DFT results

PH3 adsorbed on TiN(111), with a full layer of F in the places of the next N, coverage 1.08 per nm², intact / r²SCAN+rVV10 (remark: an idealized termination) / shortest nonbonded P···F distance between adsorbate P and surface F 3.08 angstrom / maximum change in P–H bond length upon adsorption 0.001 angstrom